Relaxed structures from a DFT study of these cases:
- an O vacancy with added 2 H near the interface of SiO2 on Si(001) (model 3)
- an O vacancy near the interface of SiO2 on Si(001) (model 3)

They can include metastable forms and reference structures, such as a clean host or a free molecule. Learned potentials proposed many of the starting structures, and made any amorphous part.

A periodic cell (H8O68Si133, charge +1, net moment 1 μB), relaxed in r2SCAN:
209
Lattice="10.8886 0 0 0 10.8886 0 0.5359 0.1607 30.0152" pbc="T T T"
O 2.818 8.201 0.146
O 8.334 2.707 0.239
Si 4.403 4.116 0.603
Si 1.662 7.108 0.582
Si 3.942 9.322 0.605
Si 1.288 1.296 0.69
Si 7.256 1.567 0.748
Si 7.455 7.382 0.748
Si 9.146 9.106 0.716
Si 9.447 3.783 0.813
Si 2.825 5.417 1.841
Si 5.585 8.214 1.936
Si 2.833 0.043 1.955
Si 5.678 2.778 2.04
Si 8.327 5.526 1.96
Si 0.094 8.215 1.959
Si 8.307 10.848 2.087
Si 0.058 2.626 2.167
Si 4.226 6.769 3.25
Si 4.232 1.392 3.312
Si 1.496 4.096 3.314
Si 1.462 9.575 3.329
Si 6.985 4.169 3.383
Si 9.719 6.798 3.366
Si 6.848 9.572 3.4
Si 9.636 1.276 3.501
Si 2.857 8.16 4.637
Si 2.862 2.743 4.693
Si 0.167 5.441 4.736
Si 5.563 5.476 4.723
Si 8.285 8.173 4.694
Si 5.536 0.05 4.762
Si 8.295 2.745 4.76
Si 0.149 10.852 4.813
Si 1.507 1.38 6.086
Si 6.918 1.398 6.109
Si 4.214 4.1 6.073
Si 9.685 4.083 6.096
Si 1.523 6.822 6.064
Si 6.934 6.829 6.081
Si 4.18 9.526 6.059
Si 9.636 9.502 6.109
Si 8.302 5.448 7.439
Si 0.136 8.15 7.449
Si 5.561 8.191 7.445
Si 0.142 2.721 7.473
Si 5.565 2.753 7.469
Si 2.865 5.463 7.456
Si 2.842 10.889 7.451
Si 8.288 10.904 7.462
Si 4.2 1.376 8.794
Si 9.654 1.366 8.835
Si 1.507 4.087 8.812
Si 6.944 4.104 8.82
Si 4.221 6.825 8.828
Si 9.669 6.79 8.804
Si 1.476 9.53 8.81
Si 6.912 9.553 8.814
Si 8.285 8.157 10.137
Si 2.872 2.734 10.187
Si 8.287 2.737 10.206
Si 11.026 5.426 10.177
Si 5.594 5.465 10.196
Si 2.843 8.188 10.194
Si 5.546 10.929 10.176
Si 11.016 10.881 10.196
Si 1.513 1.363 11.531
Si 1.503 6.775 11.531
Si 9.617 9.501 11.508
Si 4.192 9.583 11.547
Si 6.875 1.405 11.557
Si 4.244 4.094 11.554
Si 9.667 4.093 11.562
Si 6.957 6.826 11.555
Si 10.954 8.087 12.845
Si 8.207 10.85 12.834
Si 11.046 2.708 12.887
Si 2.908 5.455 12.919
Si 8.309 5.456 12.947
Si 5.581 8.224 12.868
Si 5.566 2.779 13.009
Si 2.852 10.934 12.965
Si 9.585 1.315 14.1
Si 1.43 9.441 14.126
Si 1.546 4.062 14.242
Si 9.652 6.796 14.347
Si 4.293 6.87 14.251
Si 6.884 9.553 14.301
Si 4.205 1.417 14.401
Si 6.965 4.157 14.38
Si 10.885 10.745 15.404
Si 2.815 8.189 15.519
Si 8.377 2.682 15.578
Si 11.085 5.394 15.614
Si 5.754 5.714 15.734
Si 8.268 8.209 15.667
Si 5.581 10.939 15.741
Si 3.037 2.982 15.761
O 1.067 0.892 16.089
Si 10.119 3.64 16.825
Si 4.157 4.613 16.933
Si 1.766 6.6 16.885
Si 3.987 9.64 16.905
Si 9.419 9.762 16.946
Si 7.283 1.18 17.011
Si 0.832 1.986 17.264
O 2.337 2.602 17.253
Si 6.918 7.133 17.258
O 2.963 5.642 17.436
O 8.366 10.917 17.451
H 3.069 10.55 17.646
H 4.691 3.947 18.128
H 9.728 4.027 18.193
O 1.07 7.273 18.186
O 6.858 2.014 18.345
O 9.992 9.036 18.3
Si 5.371 8.52 18.373
O 0.374 1.157 18.574
O 7.575 4.533 18.924
O 9.577 6.473 18.969
Si 10.635 7.707 18.986
Si 7.995 6.09 19.147
O 6.019 9.786 19.217
Si 6.993 3.135 19.519
O 4.746 7.501 19.508
O 5.508 3.352 20.139
Si 10.924 1.137 20.152
O 9.333 0.938 20.427
O 11.099 8.094 20.482
O 4.787 0.851 20.634
H 7.877 2.69 20.584
O 0.521 2.552 20.738
O 7.699 6.429 20.721
Si 5.655 10.385 20.687
O 0.755 10.724 20.809
O 3.106 2.807 21.043
Si 4.645 2.39 21.121
Si 4.503 7.683 21.107
O 1.552 4.912 21.397
O 2.994 7.218 21.446
O 7.053 10.722 21.405
O 4.79 9.246 21.462
Si 11 9.38 21.459
Si 1.667 3.289 21.603
Si 8.613 10.999 21.632
O 9.416 9.601 21.75
O 5.491 6.765 21.991
Si 6.983 6.183 22.161
Si 2.319 6.018 22.297
O 5.254 2.558 22.617
O 6.965 4.603 22.554
O 0.875 9.104 22.846
O 8.77 0.932 23.007
O 1.399 2.834 23.125
O 3.492 5.202 23.064
O 7.68 6.987 23.38
Si 6.215 3.512 23.507
O 1.373 6.618 23.456
H 1.89 3.245 23.844
Si 0.691 7.98 23.99
O 10.034 7.669 24.227
O 7.229 2.568 24.337
Si 8.106 1.213 24.445
O 5.347 4.322 24.611
Si 3.939 5.103 24.605
Si 8.583 7.213 24.7
O 7.196 10.82 24.897
O 2.762 4.215 25.295
O 4.085 6.56 25.28
O 1.331 8.496 25.364
O 9.324 1.457 25.483
O 8.686 5.809 25.524
O 8.006 8.392 25.661
O 5.475 8.818 25.681
H 2.792 10.533 25.779
Si 6.91 9.564 25.891
O 0.771 2.697 26.139
Si 4.581 7.647 26.378
Si 2.154 9.385 26.432
Si 10.168 2.233 26.609
Si 2.05 3.571 26.592
O 9.371 3.602 26.981
Si 8.974 5.179 26.986
O 3.299 8.386 27.043
O 3.129 2.613 27.317
O 5.31 4.144 27.4
O 6.94 10.179 27.401
O 5.443 6.823 27.49
O 1.651 4.779 27.583
O 1.147 9.944 27.578
O 5.385 1.44 27.723
O 10.195 6.026 27.672
O 10.368 1.17 27.831
O 7.628 5.336 27.863
Si 4.58 2.814 27.989
Si 6.038 5.437 28.079
Si 6.165 0.225 28.466
Si 0.589 5.53 28.533
Si 11.039 10.764 28.55
O 9.926 9.74 29.161
O 1.382 6.734 29.273
H 7.696 7.304 29.333
O 5.114 10.188 29.289
O 7.225 0.922 29.467
O 4.423 3.107 29.581
O 10.922 4.461 29.606
H 2.351 2.398 29.715
O 5.75 5.369 29.686
O 0.938 0.355 29.881

A periodic cell (H8O68Si133, charge +2), relaxed in r2SCAN:
209
Lattice="10.8886 0 0 0 10.8886 0 0.5359 0.1607 30.0152" pbc="T T T"
O 2.817 8.2 0.142
O 8.337 2.702 0.238
Si 4.402 4.112 0.579
Si 1.659 7.106 0.562
Si 3.943 9.321 0.587
Si 1.284 1.288 0.666
Si 7.256 1.562 0.729
Si 7.451 7.373 0.728
Si 9.141 9.101 0.693
Si 9.45 3.781 0.798
Si 2.826 5.414 1.833
Si 2.831 0.042 1.943
Si 0.089 8.214 1.95
Si 5.586 8.208 1.926
Si 5.675 2.774 2.029
Si 8.323 5.522 1.951
Si 8.309 10.842 2.078
Si 0.066 2.624 2.156
Si 4.224 6.767 3.235
Si 4.232 1.388 3.298
Si 1.496 4.095 3.302
Si 1.461 9.573 3.312
Si 6.981 4.164 3.367
Si 9.717 6.795 3.353
Si 6.848 9.567 3.386
Si 9.637 1.276 3.482
Si 2.856 8.158 4.633
Si 2.862 2.74 4.687
Si 0.167 5.438 4.729
Si 5.562 5.475 4.717
Si 8.285 8.169 4.691
Si 5.536 0.046 4.754
Si 8.293 2.742 4.753
Si 0.148 10.847 4.805
Si 4.18 9.523 6.048
Si 1.505 1.376 6.074
Si 6.918 1.393 6.097
Si 4.214 4.098 6.062
Si 9.684 4.081 6.085
Si 1.521 6.819 6.054
Si 6.932 6.825 6.072
Si 9.636 9.5 6.1
Si 8.302 5.444 7.438
Si 0.138 8.146 7.449
Si 5.559 8.188 7.444
Si 2.842 10.885 7.449
Si 0.141 2.717 7.47
Si 5.566 2.751 7.466
Si 2.864 5.459 7.454
Si 8.287 10.9 7.461
Si 4.199 1.375 8.787
Si 9.652 1.364 8.829
Si 1.506 4.083 8.804
Si 6.943 4.102 8.814
Si 4.219 6.823 8.822
Si 9.667 6.788 8.798
Si 1.476 9.528 8.805
Si 6.91 9.55 8.808
Si 8.284 8.153 10.14
Si 2.872 2.731 10.19
Si 8.287 2.734 10.21
Si 11.026 5.422 10.179
Si 5.594 5.462 10.199
Si 2.842 8.184 10.198
Si 5.545 10.926 10.179
Si 11.015 10.878 10.198
Si 1.511 1.362 11.528
Si 1.501 6.771 11.53
Si 9.616 9.5 11.506
Si 4.191 9.581 11.546
Si 6.871 1.405 11.556
Si 4.243 4.093 11.552
Si 9.665 4.092 11.561
Si 6.956 6.824 11.554
Si 8.205 10.847 12.838
Si 11.047 2.705 12.896
Si 2.906 5.452 12.926
Si 10.952 8.084 12.851
Si 5.58 8.222 12.877
Si 5.564 2.777 13.017
Si 8.308 5.454 12.955
Si 2.85 10.932 12.97
Si 9.578 1.317 14.1
Si 1.427 9.442 14.126
Si 1.543 4.062 14.247
Si 4.288 6.868 14.256
Si 6.881 9.554 14.306
Si 4.2 1.417 14.402
Si 6.962 4.157 14.385
Si 9.65 6.795 14.352
Si 10.88 10.743 15.41
Si 2.811 8.189 15.528
Si 8.376 2.681 15.588
Si 11.083 5.392 15.625
Si 5.751 5.715 15.744
Si 8.266 8.208 15.676
Si 5.578 10.94 15.748
Si 3.037 2.982 15.773
O 1.058 0.904 16.076
Si 10.117 3.64 16.836
Si 4.154 4.614 16.949
Si 1.761 6.602 16.897
Si 3.984 9.642 16.907
Si 7.278 1.181 17.022
Si 9.416 9.761 16.959
Si 0.828 1.981 17.27
O 2.333 2.598 17.257
Si 6.916 7.132 17.264
O 2.96 5.644 17.441
O 8.36 10.915 17.452
H 3.064 10.553 17.644
H 4.687 3.95 18.145
H 9.725 4.028 18.204
O 1.066 7.278 18.192
O 6.852 2.017 18.347
O 9.989 9.036 18.307
Si 5.367 8.522 18.381
O 0.367 1.137 18.566
O 7.568 4.533 18.919
O 9.573 6.472 18.964
Si 10.631 7.706 18.998
Si 7.994 6.086 19.154
O 6.011 9.791 19.213
Si 6.989 3.137 19.526
O 4.739 7.5 19.504
O 5.504 3.351 20.142
Si 10.922 1.129 20.151
O 9.331 0.934 20.421
O 11.092 8.091 20.493
O 4.781 0.85 20.633
H 7.881 2.693 20.585
O 0.524 2.551 20.715
O 7.696 6.429 20.722
Si 5.65 10.386 20.69
O 0.755 10.719 20.808
O 3.104 2.81 21.049
Si 4.641 2.389 21.126
Si 4.496 7.681 21.108
O 1.543 4.913 21.384
O 2.986 7.217 21.439
O 7.052 10.721 21.4
O 4.788 9.242 21.46
Si 10.998 9.38 21.469
Si 1.659 3.291 21.594
Si 8.611 11 21.631
O 9.415 9.605 21.758
O 5.484 6.758 21.984
Si 6.976 6.179 22.162
Si 2.312 6.015 22.288
O 5.257 2.551 22.619
O 6.963 4.599 22.551
O 0.876 9.104 22.853
O 8.764 0.943 23
O 1.375 2.837 23.114
O 3.487 5.197 23.05
O 7.668 6.988 23.378
Si 6.214 3.51 23.508
O 1.371 6.613 23.453
H 1.874 3.239 23.832
Si 0.687 7.972 23.988
O 10.028 7.66 24.214
O 7.227 2.571 24.345
Si 8.103 1.214 24.441
O 5.343 4.325 24.606
Si 3.933 5.102 24.592
Si 8.579 7.208 24.692
O 7.196 10.817 24.888
O 2.758 4.214 25.285
O 4.077 6.561 25.269
O 1.316 8.481 25.372
O 9.322 1.45 25.48
O 8.681 5.803 25.515
O 8.006 8.386 25.658
O 5.475 8.816 25.669
H 2.779 10.526 25.756
Si 6.91 9.559 25.876
O 0.768 2.693 26.132
Si 4.578 7.646 26.362
Si 2.151 9.38 26.42
Si 10.166 2.23 26.6
Si 2.047 3.567 26.577
O 9.37 3.599 26.981
Si 8.97 5.174 26.974
O 3.301 8.388 27.035
O 3.127 2.608 27.305
O 5.309 4.141 27.392
O 6.941 10.173 27.391
O 5.438 6.822 27.479
O 1.652 4.772 27.576
O 1.155 9.944 27.579
O 5.386 1.439 27.714
O 10.191 6.024 27.663
O 10.369 1.172 27.829
O 7.627 5.334 27.858
Si 4.577 2.811 27.971
Si 6.037 5.437 28.062
Si 6.166 0.221 28.446
Si 0.588 5.528 28.514
Si 11.037 10.76 28.536
O 9.92 9.734 29.144
O 1.381 6.733 29.259
H 7.691 7.292 29.315
O 5.115 10.189 29.279
O 7.225 0.915 29.457
O 4.417 3.102 29.57
O 10.925 4.466 29.601
H 2.344 2.38 29.682
O 5.747 5.368 29.675
O 0.919 0.342 29.887

A periodic cell (H8O68Si133), relaxed in r2SCAN:
209
Lattice="10.8886 0 0 0 10.8886 0 0.5359 0.1607 30.0152" pbc="T T T"
O 2.817 8.199 0.142
O 8.326 2.709 0.235
Si 4.409 4.112 0.624
Si 1.664 7.105 0.598
Si 3.938 9.321 0.619
Si 1.296 1.302 0.712
Si 9.153 9.109 0.736
Si 7.255 1.568 0.767
Si 9.439 3.782 0.821
Si 7.459 7.389 0.763
Si 2.824 5.415 1.842
Si 5.582 8.217 1.941
Si 2.835 0.042 1.965
Si 8.328 5.527 1.963
Si 0.098 8.212 1.966
Si 5.682 2.778 2.052
Si 8.306 10.851 2.092
Si 0.044 2.625 2.173
Si 4.23 1.396 3.329
Si 1.49 4.095 3.32
Si 4.223 6.77 3.262
Si 1.459 9.577 3.346
Si 6.985 4.173 3.399
Si 9.716 6.799 3.376
Si 6.844 9.575 3.409
Si 9.63 1.276 3.52
Si 2.853 8.162 4.638
Si 2.856 2.748 4.696
Si 0.163 5.441 4.739
Si 5.557 5.477 4.727
Si 8.28 8.176 4.694
Si 5.534 0.051 4.768
Si 8.291 2.746 4.764
Si 0.145 10.855 4.818
Si 1.502 1.385 6.097
Si 6.913 1.403 6.12
Si 4.202 4.106 6.087
Si 9.679 4.086 6.105
Si 1.517 6.826 6.071
Si 6.927 6.833 6.088
Si 4.174 9.528 6.067
Si 9.629 9.505 6.117
Si 8.294 5.451 7.437
Si 5.555 8.196 7.445
Si 11.016 8.153 7.446
Si 2.836 10.893 7.449
Si 0.136 2.725 7.473
Si 5.555 2.757 7.466
Si 2.853 5.472 7.462
Si 8.282 10.907 7.463
Si 4.193 1.38 8.8
Si 9.647 1.372 8.841
Si 1.492 4.094 8.822
Si 6.932 4.108 8.822
Si 4.211 6.838 8.837
Si 9.66 6.795 8.806
Si 1.468 9.534 8.812
Si 6.903 9.558 8.822
Si 8.276 8.158 10.135
Si 2.865 2.742 10.181
Si 8.272 2.74 10.2
Si 11.003 5.43 10.179
Si 5.583 5.471 10.189
Si 2.834 8.203 10.198
Si 5.538 10.937 10.177
Si 11.012 10.885 10.19
Si 1.51 1.37 11.528
Si 1.492 6.777 11.527
Si 9.611 9.505 11.501
Si 6.867 1.408 11.565
Si 4.239 4.099 11.556
Si 9.631 4.1 11.571
Si 6.944 6.827 11.557
Si 4.183 9.606 11.564
Si 10.947 8.093 12.83
Si 8.203 10.851 12.828
Si 11.028 2.714 12.856
Si 2.898 5.458 12.91
Si 5.573 8.231 12.859
Si 2.859 0.09 12.984
Si 5.56 2.789 13.012
Si 8.259 5.448 12.97
Si 9.582 1.327 14.085
Si 1.428 9.461 14.097
Si 1.531 4.048 14.216
Si 4.283 6.879 14.245
Si 9.63 6.799 14.322
Si 6.874 9.556 14.296
Si 6.905 4.157 14.445
Si 4.207 1.487 14.455
Si 10.885 10.751 15.363
Si 2.798 8.204 15.493
Si 8.375 2.674 15.58
Si 11.076 5.4 15.554
Si 8.247 8.184 15.65
Si 5.59 10.952 15.747
Si 3.024 3.09 15.819
Si 5.635 5.697 15.824
O 1.073 0.857 16.102
Si 10.142 3.641 16.791
Si 1.839 6.512 16.786
Si 3.998 9.63 16.895
Si 9.463 9.704 16.891
Si 7.345 1.124 17.017
Si 3.73 5.01 16.974
Si 0.842 1.976 17.246
O 2.354 2.57 17.277
Si 6.919 7.106 17.262
O 8.422 10.85 17.467
H 3.093 10.527 17.67
H 9.767 4.021 18.167
O 1.196 7.054 18.209
O 10.162 8.936 18.167
O 6.946 1.958 18.369
Si 5.39 8.516 18.361
O 0.356 1.178 18.568
O 3.806 4.807 18.589
O 9.619 6.435 18.943
Si 10.747 7.611 18.916
H 4.426 4.198 19.021
O 7.607 4.502 18.953
Si 8.036 6.072 19.133
O 6.046 9.774 19.22
Si 7.03 3.096 19.516
O 4.734 7.525 19.501
O 5.486 3.298 20.037
Si 10.931 1.133 20.144
O 9.342 0.947 20.442
O 11.168 8.06 20.413
O 4.788 0.816 20.627
H 7.82 2.673 20.66
O 7.748 6.426 20.711
Si 5.676 10.361 20.687
O 0.541 2.532 20.759
O 0.761 10.701 20.768
O 3.126 2.797 21.039
Si 4.655 2.357 21.091
Si 4.518 7.671 21.1
O 1.563 4.898 21.417
Si 11.015 9.339 21.387
O 7.065 10.726 21.412
O 3.015 7.209 21.465
O 4.824 9.226 21.482
Si 1.687 3.277 21.61
O 9.421 9.545 21.647
Si 8.636 10.958 21.619
O 5.518 6.737 21.956
Si 7.017 6.181 22.142
Si 2.338 6.007 22.308
O 7.001 4.599 22.533
O 5.308 2.557 22.557
O 0.863 9.077 22.793
O 8.828 0.825 23.028
O 1.445 2.812 23.134
O 3.511 5.185 23.069
O 7.693 6.985 23.373
Si 6.256 3.497 23.474
O 1.388 6.612 23.463
H 1.919 3.24 23.854
Si 0.698 7.983 23.967
O 10.043 7.67 24.224
O 7.278 2.538 24.272
Si 8.139 1.177 24.44
O 5.373 4.278 24.586
Si 3.97 5.075 24.608
Si 8.593 7.209 24.7
O 7.201 10.814 24.913
O 2.79 4.2 25.305
O 4.133 6.534 25.274
O 1.346 8.54 25.319
O 9.346 1.448 25.479
O 8.697 5.804 25.518
O 8.011 8.387 25.659
O 5.481 8.81 25.694
H 2.83 10.535 25.812
Si 6.915 9.557 25.909
O 0.785 2.697 26.141
Si 4.592 7.629 26.383
Si 2.163 9.384 26.429
Si 10.183 2.227 26.613
Si 2.064 3.567 26.605
O 9.376 3.596 26.967
Si 8.984 5.174 26.985
O 3.288 8.351 27.021
O 3.14 2.607 27.329
O 5.317 4.139 27.399
O 6.945 10.172 27.415
O 5.448 6.815 27.501
O 1.66 4.78 27.584
O 1.142 9.93 27.564
O 5.395 1.434 27.722
O 10.209 6.019 27.661
O 10.38 1.163 27.827
O 7.634 5.332 27.853
Si 4.593 2.808 28.001
Si 6.047 5.428 28.092
Si 6.167 0.22 28.483
Si 0.594 5.524 28.544
Si 11.054 10.759 28.557
O 9.941 9.745 29.174
O 1.382 6.728 29.282
H 7.704 7.311 29.345
O 5.106 10.185 29.29
O 7.222 0.92 29.48
O 4.443 3.102 29.588
O 10.912 4.448 29.598
O 5.763 5.356 29.694
H 2.363 2.421 29.754
O 0.978 0.361 29.86

A periodic cell (H8O68Si133), relaxed in r2SCAN:
209
Lattice="10.8886 0 0 0 10.8886 0 0.5359 0.1607 30.0152" pbc="T T T"
O 2.811 8.201 0.139
O 8.321 2.712 0.232
Si 4.395 4.119 0.618
Si 1.655 7.11 0.595
Si 3.931 9.324 0.614
Si 1.283 1.306 0.706
Si 9.142 9.111 0.731
Si 7.247 1.573 0.76
Si 9.432 3.786 0.82
Si 7.45 7.391 0.758
Si 2.815 5.419 1.84
Si 5.574 8.22 1.937
Si 2.825 0.045 1.957
Si 5.672 2.783 2.043
Si 8.32 5.53 1.958
Si 0.089 8.216 1.96
Si 8.296 10.854 2.086
Si 0.039 2.63 2.171
Si 4.223 1.397 3.319
Si 1.484 4.098 3.318
Si 4.217 6.771 3.257
Si 1.453 9.578 3.339
Si 6.979 4.174 3.391
Si 9.71 6.801 3.37
Si 6.838 9.577 3.404
Si 9.624 1.277 3.513
Si 2.847 8.163 4.632
Si 2.852 2.748 4.688
Si 0.157 5.444 4.734
Si 5.553 5.477 4.719
Si 8.275 8.177 4.687
Si 5.527 0.053 4.76
Si 8.286 2.748 4.756
Si 0.14 10.856 4.811
Si 1.498 1.385 6.089
Si 6.908 1.404 6.111
Si 4.203 4.103 6.077
Si 9.674 4.086 6.098
Si 1.514 6.826 6.065
Si 6.924 6.833 6.08
Si 4.169 9.528 6.06
Si 9.625 9.505 6.11
Si 2.854 5.467 7.448
Si 8.291 5.452 7.43
Si 5.552 8.195 7.436
Si 11.012 8.154 7.44
Si 2.831 10.893 7.442
Si 0.133 2.725 7.465
Si 5.554 2.756 7.461
Si 8.278 10.908 7.452
Si 4.191 1.378 8.792
Si 9.644 1.37 8.831
Si 1.496 4.091 8.809
Si 6.933 4.108 8.816
Si 4.211 6.83 8.824
Si 9.659 6.793 8.8
Si 1.464 9.534 8.806
Si 6.902 9.557 8.81
Si 8.275 8.161 10.124
Si 2.861 2.737 10.174
Si 8.277 2.74 10.193
Si 11.014 5.429 10.165
Si 5.584 5.468 10.183
Si 2.832 8.193 10.18
Si 5.536 10.932 10.165
Si 11.005 10.885 10.184
Si 1.504 1.367 11.524
Si 6.867 1.405 11.55
Si 4.235 4.097 11.546
Si 1.492 6.778 11.522
Si 6.948 6.829 11.546
Si 9.608 9.504 11.5
Si 4.183 9.586 11.54
Si 9.657 4.095 11.555
Si 10.944 8.09 12.831
Si 8.2 10.853 12.821
Si 11.037 2.712 12.871
Si 2.898 5.459 12.903
Si 8.298 5.459 12.932
Si 5.572 8.227 12.852
Si 5.557 2.78 12.993
Si 2.842 10.937 12.951
Si 9.58 1.316 14.091
Si 1.419 9.444 14.116
Si 1.537 4.066 14.229
Si 4.284 6.874 14.239
Si 9.642 6.799 14.335
Si 6.875 9.554 14.289
Si 4.197 1.42 14.39
Si 6.955 4.158 14.368
Si 10.876 10.745 15.392
Si 2.805 8.191 15.505
Si 8.366 2.683 15.562
Si 11.075 5.397 15.598
Si 3.026 2.985 15.743
Si 5.744 5.715 15.719
Si 8.257 8.21 15.654
Si 5.572 10.94 15.727
O 1.059 0.879 16.098
Si 10.11 3.641 16.807
Si 4.145 4.616 16.915
Si 1.757 6.6 16.869
Si 3.978 9.64 16.894
Si 9.407 9.762 16.929
Si 7.275 1.181 16.995
O 2.328 2.607 17.241
Si 6.906 7.135 17.247
Si 0.824 1.992 17.251
O 2.953 5.644 17.429
O 8.359 10.919 17.446
H 3.064 10.55 17.64
H 4.678 3.951 18.112
H 9.721 4.025 18.178
O 1.061 7.272 18.176
O 6.848 2.013 18.334
O 9.982 9.039 18.288
Si 5.359 8.521 18.361
O 0.371 1.179 18.577
O 7.563 4.535 18.922
O 9.567 6.475 18.965
Si 10.626 7.71 18.97
Si 7.984 6.094 19.135
O 6.009 9.785 19.214
Si 6.982 3.134 19.506
O 4.738 7.504 19.506
Si 10.919 1.145 20.15
O 5.498 3.349 20.133
O 9.328 0.946 20.427
O 11.09 8.098 20.469
O 4.773 0.848 20.635
H 7.862 2.687 20.575
O 7.692 6.429 20.716
Si 5.647 10.385 20.68
O 0.515 2.553 20.756
O 0.747 10.727 20.801
Si 4.64 2.389 21.117
O 3.101 2.81 21.054
Si 4.499 7.684 21.104
O 1.547 4.917 21.398
O 2.99 7.222 21.45
Si 10.99 9.382 21.446
O 7.046 10.73 21.397
O 4.789 9.246 21.465
Si 8.605 0.115 21.627
Si 1.662 3.295 21.612
O 9.406 9.605 21.741
O 5.485 6.763 21.988
Si 6.979 6.184 22.156
Si 2.313 6.023 22.298
O 5.255 2.556 22.612
O 6.962 4.604 22.553
O 0.865 9.106 22.834
O 8.76 0.93 23.006
O 1.397 2.852 23.138
O 3.482 5.205 23.068
O 7.677 6.988 23.375
Si 6.211 3.512 23.504
O 1.36 6.623 23.453
H 1.884 3.273 23.855
Si 0.682 7.988 23.984
O 10.024 7.682 24.224
O 7.226 2.57 24.335
Si 8.101 1.213 24.447
O 5.339 4.321 24.605
Si 3.932 5.104 24.61
Si 8.576 7.217 24.7
O 7.189 10.822 24.898
O 2.754 4.218 25.299
O 4.082 6.563 25.279
O 1.327 8.51 25.352
O 9.323 1.459 25.477
O 8.686 5.814 25.521
O 7.993 8.395 25.658
O 5.466 8.822 25.685
H 2.791 10.536 25.784
Si 6.9 9.569 25.899
O 0.765 2.701 26.144
Si 4.573 7.648 26.383
Si 2.145 9.39 26.434
Si 10.161 2.235 26.613
Si 2.044 3.575 26.602
O 9.358 3.604 26.97
Si 8.969 5.182 26.986
O 3.285 8.383 27.038
O 3.126 2.616 27.318
O 5.304 4.147 27.398
O 6.932 10.186 27.404
O 5.433 6.823 27.491
O 1.645 4.785 27.585
O 1.13 9.948 27.568
O 5.378 1.441 27.722
O 10.193 6.026 27.667
O 10.357 1.17 27.827
O 7.618 5.343 27.853
Si 4.577 2.817 27.997
Si 6.03 5.438 28.087
Si 6.155 0.228 28.478
Si 0.582 5.531 28.544
Si 11.033 10.768 28.558
O 9.924 9.746 29.169
O 1.372 6.735 29.279
H 7.694 7.314 29.341
O 5.101 10.187 29.287
O 7.214 0.927 29.472
O 4.422 3.112 29.583
O 10.906 4.454 29.6
H 2.349 2.415 29.739
O 5.745 5.368 29.688
O 0.948 0.368 29.868
